Simulation summary

* La3IrIn3Sn2 (P31m), neutral La vacancy, 27-atom cell, from the pure elements: r2SCAN meta-GGA formation energy 3.2 eV
* Ta2NbWS8 (P3m1, trigonal), V_{W}^×, 48-atom cell, from the pure elements: HSE06 hybrid DFT (remark: doubtful: it includes the strain energy of another functional's geometry) formation energy 6.7 eV
* BaGeAs2O8 (C2/m, monoclinic), V_{As}^×, 36-atom cell, from the pure elements: GGA-PBEsol (remark: doubtful: two programs disagree under PBEsol) formation energy 8.5 eV
* Pb4Se3Te (Cmmm), neutral Pb interstitial, 32-atom cell, from the pure elements: r2SCAN meta-GGA formation energy 2.4 eV
* AgZn4 (C2/m), neutral Ag vacancy, 30-atom cell, Zn-rich: PET-OMat-S (machine-learned potential) formation energy 0.4 eV
* RbNaMg2P2 (P4mm, tetragonal), V_{P}^× (site 1 of 2), 24-atom cell, from the pure elements: GGA-PBEsol formation energy 3.2 eV
* BaPbCl4 (P4/mmm), neutral Cl vacancy, 24-atom cell, from the pure elements: HSE06 hybrid DFT (remark: doubtful: it includes the strain energy of another functional's geometry) formation energy 3.6 eV
* CsKIn2Pb2 (P4mm, tetragonal), V_{K}^×, 24-atom cell, from the pure elements: PET-OMat-S (machine-learned potential) formation energy 1.1 eV
* Ca2ScRh7P3 (I-4m2), neutral P vacancy (4-fold site), 26-atom cell, from the pure elements: HSE06 hybrid DFT (remark: doubtful: it includes the strain energy of another functional's geometry) formation energy 3.3 eV
* Ca5Ge3H (I4/mcm, tetragonal), V_{H}^×, 36-atom cell, from the pure elements: HSE06 hybrid DFT (remark: doubtful: it includes the strain energy of another functional's geometry) formation energy 0.6 eV
* Ca3CuIn3Si2 (P31m, trigonal), O_{i}^×, 27-atom cell, from the pure elements: r2SCAN meta-GGA formation energy -3.6 eV
* Mg2PbSnSe4 (Pmm2, orthorhombic), V_{Se}^× (site 2 of 4), 32-atom cell, from the pure elements: rVV10 (remark: doubtful: it includes the strain energy of another functional's geometry) formation energy 2.2 eV
* C (carbon) (P6/mmm, hexagonal), H_{i}^×, 72-atom cell, from the pure elements: DFT-LDA (remark: doubtful: it includes the strain energy of another functional's geometry) formation energy 2.6 eV
* Au4In3SnSb4 (Cm, monoclinic), Sn_{Sb}^× (site 2 of 4), 36-atom cell, from the pure elements: PET-MAD-S 1.6 (machine-learned potential) formation energy -0.3 eV
* Pt5In (C2/m, monoclinic), V_{In}^×, 36-atom cell, In-rich: r2SCAN meta-GGA formation energy 2.7 eV
* KAgRuF6 (P312, trigonal), H_{i}^×, 27-atom cell, from the pure elements: WC (remark: doubtful: it includes the strain energy of another functional's geometry) formation energy -0.4 eV
* Ba3Pd4Au4 (I-42m), neutral Ba vacancy, 33-atom cell, from the pure elements: GGA-PBEsol formation energy 3.5 eV
* WTi2SnS8 (C2/m, monoclinic), W_{i}^×, 36-atom cell, from the pure elements: MS0 (remark: doubtful: it includes the strain energy of another functional's geometry) formation energy 1.5 eV
* AgCuTl2Cl6 (I4/mmm, tetragonal), Tl_{Cl}^× (site 1 of 2), 30-atom cell, from the pure elements: PET-MAD-S 1.6 (machine-learned potential) (remark: doubtful: the cell's symmetry or starting geometry may have kept it from a lower structure) formation energy 0.0 eV
* InGa3AlN5 (R3m, rhombohedral), In_{Ga}^× (site 3 of 3), 40-atom cell, from the pure elements: AM05 (remark: doubtful: it includes the strain energy of another functional's geometry) formation energy 1.7 eV
* Ba3Sr2Al5Sn (P-6m2, hexagonal), V_{Sr}^×, 33-atom cell, from the pure elements: r2SCAN meta-GGA (remark: doubtful) formation energy 1.4 eV
* Ta2WRu (Fm-3m, cubic), V_{W}^×, 32-atom cell, from the pure elements: HSE06 hybrid DFT (remark: doubtful: it includes the strain energy of another functional's geometry) formation energy 2.1 eV
* MnCo2Si (P4/mmm), neutral Co vacancy, 32-atom cell, from the pure elements: GAM (remark: doubtful: it includes the strain energy of another functional's geometry) formation energy 2.9 eV
* VW (Pm-3m, cubic), B_{i}^×, 32-atom cell, W-rich: vdW-DF3-opt2 (remark: doubtful: it includes the strain energy of another functional's geometry) formation energy 0.9 eV
* BaIr2Sn2 (I4/mmm, tetragonal), V_{Sn}^×, 25-atom cell, from the pure elements: MS-B86bl (remark: doubtful: it includes the strain energy of another functional's geometry) formation energy 2.8 eV
* TaMn2Si (Fm-3m, cubic), V_{Ta}^×, 32-atom cell, from the pure elements: MACE-MPA-0 (machine-learned potential) formation energy 2.8 eV
* NiZnGa (P42/mmc, tetragonal), Ni_{Ga}^×, 24-atom cell, from the pure elements: MACE-MPA-0 (machine-learned potential) formation energy 0.7 eV
* NbPd9Ag2 (P4/mmm, tetragonal), Pd_{Ag}^×, 24-atom cell, from the pure elements: HSE06 hybrid DFT (remark: doubtful: it includes the strain energy of another functional's geometry) formation energy 0.0 eV
* NbCuAl2 (P4/mmm, tetragonal), N_{i}^×, 32-atom cell, from the pure elements: r2SCAN+SOC (remark: doubtful: it includes the strain energy of another functional's geometry) formation energy 0.2 eV
* BaRh2P2 (I4/mmm), neutral Ba vacancy, 25-atom cell, from the pure elements: optB86b-vdW (remark: doubtful: it includes the strain energy of another functional's geometry) formation energy 2.8 eV
* CoPdSi4 (R-3m, rhombohedral), Si_{Co}^×, 24-atom cell, from the pure elements: SevenNet-l3i5 (machine-learned potential) formation energy 3.3 eV
* Li2WF6 (P-31m, trigonal), O_{i}^×, 27-atom cell, from the pure elements: SCAN+rVV10 (remark: doubtful: it includes the strain energy of another functional's geometry) formation energy -3.9 eV